Simulation summary

a-InGaZnO$_{4}$ cooled at a rate of 3 × 10¹² K/s, O atom (neighbours Ga at 1.82 Å (which has 4 O), Ga at 1.85 Å (3 O), Zn at 2.03 Å (5 O); 3.08 Å from the defect) at an O vacancy (charge +1; the missing O was bonded to 1 In, 1 Ga and 1 Zn; nearest metals Ga at 1.9 Å, In at 2.1 Å, Zn at 2.2 Å, Ga at 3.6 Å and Ga at 3.7 Å)
functional: LAK on r2SCAN geometries
remark: a learned potential made the glass; this form is never the stable one in HSE06
s-orbital spin population in the atom's PAW sphere: 0.005 electrons
spin-up minus spin-down p occupancy of the atom's PAW sphere: 0.051 electrons

a-GaZnO (Ga:Zn = 2:1), Ga atom (neighbours O at 1.83, 1.85, 1.87 and 1.88 Å; nearest metal Ga at 3.03 Å; 4.53 Å from the defect) at an O vacancy (charge +1; the missing O was bonded to 2 Ga and 1 Zn; nearest metals Ga at 1.7 Å, Ga at 1.8 Å, Zn at 2.2 Å, Zn at 3.0 Å and Ga at 3.0 Å)
functional: HSE06 on r2SCAN geometries
remark: a learned potential made the glass; this form is never the stable one in HSE06
s-orbital spin population in the atom's PAW sphere: 0.003 electrons
spin-up minus spin-down p occupancy of the atom's PAW sphere: 0.003 electrons
l = 2 spin population in the atom's PAW augmentation sphere: 0.001 electrons

amorphous In-Ga-Zn oxide (In:Ga:Zn = 1:2:1), O atom (neighbours Ga at 1.84 Å (which has 4 O), Zn at 2.06 Å (4 O), In at 2.25 Å (6 O); 2.88 Å from the defect) at interstitial H (charge 0; as H on metal; nearest metals Zn at 1.6 Å, Ga at 2.6 Å, Zn at 3.2 Å, Ga at 3.4 Å and In at 3.4 Å)
functional: r2SCAN
remark: a learned potential made the glass; the structure isn't a minimum in HSE06; this form is never the stable one in HSE06
s-orbital spin population in the atom's PAW sphere: 0.004 electrons
spin-up minus spin-down p occupancy of the atom's PAW sphere: 0.081 electrons

a-InGaZnO (In:Ga:Zn = 1:3:6), Ga atom (neighbours O at 1.84, 1.84, 1.85 and 1.87 Å; nearest metal Zn at 2.95 Å; 2.94 Å from the defect) at interstitial H (charge 0; as H on metal; nearest metals Zn at 1.8 Å, Zn at 1.8 Å, Ga at 2.9 Å, Ga at 2.9 Å and Zn at 3.2 Å)
functional: HSE06 on r2SCAN geometries
remark: a learned potential made the glass; the structure isn't a minimum in HSE06; this form is never the stable one in HSE06
s-orbital spin population in the atom's PAW sphere: -0.002 electrons
spin-up minus spin-down p occupancy of the atom's PAW sphere: -0.003 electrons
l = 2 spin population in the atom's PAW augmentation sphere: 0.002 electrons

a-InGaZnO (In:Ga:Zn = 5:1:6), Ga atom (neighbours O at 1.82, 1.84 and 1.95 Å; nearest metal Zn at 2.69 Å; 2.47 Å from the defect) with the most spin in its sphere at an O vacancy holding one H (charge 0; as H on metal; the missing O was bonded to 3 In and 1 Ga; nearest metals In at 2.2 Å, Ga at 2.5 Å, In at 2.7 Å, In at 2.9 Å and Zn at 3.4 Å)
functional: HSE06 on r2SCAN geometries
remark: a learned potential made the glass; it may ionize in a larger cell; this form is never the stable one in HSE06
s-orbital spin population in the atom's PAW sphere: 0.069 electrons
spin-up minus spin-down p occupancy of the atom's PAW sphere: 0.082 electrons
l = 2 spin population in the atom's PAW augmentation sphere: 0.020 electrons

a-InZnO (In:Zn = 1:1), In atom (neighbours O at 2.06, 2.09, 2.09, 2.15 and 2.20 Å; nearest metal Zn at 3.01 Å; 4.21 Å from the defect) at interstitial H (charge 0; as H on metal; nearest metals Zn at 1.7 Å, In at 2.2 Å, Zn at 2.3 Å, In at 2.6 Å and Zn at 2.9 Å)
functional: HSE06 on r2SCAN geometries
remark: a learned potential made the glass; the structure isn't a minimum in HSE06; this form is never the stable one in HSE06
s-orbital spin population in the atom's PAW sphere: -0.001 electrons
spin-up minus spin-down p occupancy of the atom's PAW sphere: 0.000 electrons
l = 2 spin population in the atom's PAW augmentation sphere: 0.001 electrons

a-InGaZnO (In:Ga:Zn = 2:1:2), Ga atom (neighbours O at 1.84, 1.87 and 1.88 Å; nearest metal In at 3.03 Å; 1.68 Å from the defect) with the most spin in its sphere at an O vacancy (charge +1; the missing O was bonded to 2 Ga and 1 Zn; nearest metals Ga at 1.7 Å, Zn at 2.0 Å, Ga at 2.3 Å, Zn at 3.0 Å and In at 3.1 Å)
functional: r2SCAN
remark: a learned potential made the glass; it may ionize in a larger cell; this form is never the stable one in HSE06
s-orbital spin population in the atom's PAW sphere: 0.105 electrons
spin-up minus spin-down p occupancy of the atom's PAW sphere: 0.093 electrons
l = 2 spin population in the atom's PAW augmentation sphere: 0.006 electrons

a-GaZnO (Ga:Zn = 1:5), Zn atom (neighbours O at 1.91, 1.95 and 1.95 Å; nearest metal Zn at 2.77 Å; 3.96 Å from the defect) at an O vacancy holding one H (charge 0; as H on metal; the missing O was bonded to 4 Zn; nearest metals Zn at 1.8 Å, Zn at 1.8 Å, Zn at 2.2 Å, Zn at 2.7 Å and Zn at 3.3 Å)
functional: r2SCAN
remark: a learned potential made the glass; it may ionize in a larger cell; this form is never the stable one in HSE06
s-orbital spin population in the atom's PAW sphere: 0.040 electrons
spin-up minus spin-down p occupancy of the atom's PAW sphere: 0.048 electrons
l = 2 spin population in the atom's PAW augmentation sphere: 0.012 electrons

a-GaZnO (Ga:Zn = 1:1), O atom (neighbours Zn at 1.89 Å (which has 3 O), Ga at 1.92 Å (4 O), Zn at 2.07 Å (4 O); 2.4 Å from the defect) at an O vacancy (charge +1; the missing O was bonded to 1 Ga and 2 Zn; nearest metals Zn at 1.7 Å, Ga at 1.9 Å, Zn at 2.1 Å, Ga at 3.1 Å and Ga at 3.4 Å)
functional: LAK on r2SCAN geometries
remark: a learned potential made the glass; this form is never the stable one in HSE06
s-orbital spin population in the atom's PAW sphere: 0.005 electrons
spin-up minus spin-down p occupancy of the atom's PAW sphere: 0.042 electrons

a-InZnO (In:Zn = 5:1), In atom (neighbours O at 2.05, 2.09, 2.15, 2.22 and 2.23 Å; nearest metal In at 3.13 Å; 3.96 Å from the defect) at an O vacancy (charge +1; the missing O was bonded to 2 In and 1 Zn; nearest metals In at 1.6 Å, Zn at 2.1 Å, In at 2.5 Å, In at 2.6 Å and Zn at 2.7 Å)
functional: r2SCAN
remark: a learned potential made the glass; it may ionize in a larger cell; this form is never the stable one in HSE06
s-orbital spin population in the atom's PAW sphere: 0.003 electrons
spin-up minus spin-down p occupancy of the atom's PAW sphere: 0.002 electrons
l = 2 spin population in the atom's PAW augmentation sphere: 0.001 electrons

a-GaZnO (Ga:Zn = 5:1), Ga atom (neighbours O at 1.88, 1.92, 2.00, 2.01 and 2.02 Å; nearest metal Ga at 2.85 Å; 4.24 Å from the defect) at an O vacancy (charge +1; the missing O was bonded to 3 Ga; nearest metals Ga at 1.6 Å, Ga at 2.7 Å, Ga at 2.8 Å, Ga at 3.1 Å and Ga at 3.4 Å)
functional: r2SCAN
remark: a learned potential made the glass; this form is never the stable one in HSE06
s-orbital spin population in the atom's PAW sphere: 0.004 electrons
spin-up minus spin-down p occupancy of the atom's PAW sphere: 0.003 electrons
l = 2 spin population in the atom's PAW augmentation sphere: 0.001 electrons

a-InGaZnO (In:Ga:Zn = 1:1:2), In atom (neighbours O at 2.06, 2.15, 2.19, 2.23, 2.25 and 2.34 Å; nearest metal Zn at 3.01 Å; 4.73 Å from the defect) at an O vacancy (charge +1; the missing O was bonded to 2 In and 2 Zn; nearest metals In at 2.0 Å, Zn at 2.0 Å, In at 2.5 Å, Zn at 2.6 Å and Zn at 3.5 Å)
functional: LAK on r2SCAN geometries
remark: a learned potential made the glass; this form is never the stable one in HSE06
s-orbital spin population in the atom's PAW sphere: 0.002 electrons
spin-up minus spin-down p occupancy of the atom's PAW sphere: 0.000 electrons
l = 2 spin population in the atom's PAW augmentation sphere: 0.001 electrons

a-GaZnO (Ga:Zn = 1:2), Zn atom (neighbours O at 1.94, 1.96, 1.98, 2.11 and 2.44 Å; nearest metal Zn at 2.69 Å; 4.85 Å from the defect) at an O vacancy (charge +1; the missing O was bonded to 1 Ga and 2 Zn; nearest metals Zn at 1.4 Å, Ga at 1.8 Å, Zn at 3.0 Å, Zn at 3.3 Å and Ga at 3.4 Å)
functional: LAK on r2SCAN geometries
remark: a learned potential made the glass; this form is never the stable one in HSE06
s-orbital spin population in the atom's PAW sphere: 0.003 electrons
spin-up minus spin-down p occupancy of the atom's PAW sphere: 0.002 electrons
l = 2 spin population in the atom's PAW augmentation sphere: 0.003 electrons

amorphous In-Zn oxide (In:Zn = 1:2), Zn atom (neighbours O at 1.96, 1.99, 2.03, 2.11 and 2.20 Å; H at 2.16 Å; nearest metal In at 2.94 Å; 2.16 Å from the defect) at interstitial H (charge 0; as H on metal; nearest metals Zn at 2.2 Å, In at 2.5 Å, In at 2.6 Å, In at 2.9 Å and Zn at 3.0 Å)
functional: LAK on r2SCAN geometries
remark: a learned potential made the glass; the structure isn't a minimum in HSE06; this form is never the stable one in HSE06
s-orbital spin population in the atom's PAW sphere: -0.006 electrons
spin-up minus spin-down p occupancy of the atom's PAW sphere: -0.004 electrons
l = 2 spin population in the atom's PAW augmentation sphere: 0.020 electrons

a-InZnO (In:Zn = 2:1), O atom (neighbours In at 2.12 Å (which has 5 O), In at 2.13 Å (3 O), Zn at 2.19 Å (5 O), In at 2.23 Å (6 O); 2.92 Å from the defect) at an O vacancy holding one H (charge 0; as H on metal; the missing O was bonded to 3 In; nearest metals In at 1.7 Å, Zn at 2.4 Å, In at 2.5 Å, Zn at 2.5 Å and Zn at 3.2 Å)
functional: r2SCAN
remark: a learned potential made the glass; the structure isn't a minimum in HSE06; it may ionize in a larger cell; this form is never the stable one in HSE06
s-orbital spin population in the atom's PAW sphere: 0.003 electrons
spin-up minus spin-down p occupancy of the atom's PAW sphere: 0.036 electrons

amorphous In-Ga-Zn oxide (In:Ga:Zn = 3:2:1), In atom (neighbours O at 2.08, 2.14, 2.16, 2.16 and 2.25 Å; nearest metal Zn at 3.07 Å; 4.17 Å from the defect) at an O vacancy holding one H (charge 0; as H on metal; the missing O was bonded to 1 In, 1 Ga and 1 Zn; nearest metals Zn at 1.9 Å, Ga at 1.9 Å, In at 2.2 Å, Ga at 3.3 Å and Ga at 3.8 Å)
functional: LAK on r2SCAN geometries
remark: a learned potential made the glass; this form is never the stable one in HSE06
s-orbital spin population in the atom's PAW sphere: 0.004 electrons
spin-up minus spin-down p occupancy of the atom's PAW sphere: 0.003 electrons
l = 2 spin population in the atom's PAW augmentation sphere: 0.001 electrons